Simulation summary

Crystal & Symmetry & Case & Theory & Remark & Result \\
\hline
Ge2Te2S & Cmc2_1 & - & MACE-MPA-0 (machine-learned potential) & - & G_Hill 10.77 GPa; aggregate Young's modulus Y (VRH) 29.09 GPa; Poisson's ratio (Hill) 0.351; speed of sound (longitudinal, polycrystalline) 2.937 km s⁻¹; transverse acoustic velocity v_T in polycrystalline form 1.409 km s⁻¹; elastic-constant Debye temperature T_D 158.2 K \\
LaCuNiGe2 & I-4m2 & (100) face, 4.2-Å-thick slab & PET-OMat-S (machine-learned potential) & - & surface energy γ 1.15 J/m² \\
Sc3PdGa2 & P4/mmm & (101) face, 6.3-Å-thick slab & PBEsol & - & D(E) averaged from about 0.2 eV below to about 0.2 eV above E_F 0.968 states/eV per atom \\
BaAuZn2Ge & I4mm & Cd substituting for Au, 1 in 5 & BEEF-vdW & - & D(E) averaged from about 0.4 eV below to about 0.4 eV above E_F 0.394 states/eV per atom \\
VNiGa & P6_3/mmc & - & HSE06 & - & D(E) averaged from about 0.4 eV below to about 0.4 eV above E_F 0.639 states/eV per atom \\
Au2InSn & Pmmn & (100) face, 8.5-Å-thick slab & HSEsol & - & workfunction 4.48 eV \\
Sn3Se4 & C2/m & (001) face, 18.6-Å-thick slab & r²SCAN & - & workfunction 5.10 eV \\
Rb2NiBr5 & I4mm & (100) surface, 11.1 Å film & HSE06 & - & surface energy γ 0.10 J/m² \\
Ru2Co3Ni & P3m1 & (11-20) face, 7.8-Å-thick slab & r²SCAN & - & D(E) averaged from about 0.2 eV below to about 0.2 eV above E_F 0.951 states/eV per atom; degree of spin polarisation around E_F -38.51 %; largest single-site spin moment (m_max) 2.069 Bohr magnetons \\
CuInTeS & Cc & - & PET-OMat-S (machine-learned potential) & - & transverse acoustic velocity v_T in polycrystalline form 1.987 km s⁻¹; elastic-constant Debye temperature T_D 223.5 K \\
Ba3SrCa4Sn4 & Pm & - & AM05 & doubtful: it includes the strain energy of another functional's geometry & formation energy referenced to the Pnma phases of BaCaSn and SrCaSn 2.126 meV atom⁻¹ \\
NaCl-type neptunium monotelluride & - & (110) face, 6.5-Å-thick slab & r²SCAN & - & D(E) averaged from about 0.2 eV below to about 0.2 eV above E_F 0.825 states/eV per atom; largest single-site spin moment (m_max) 4.335 Bohr magnetons \\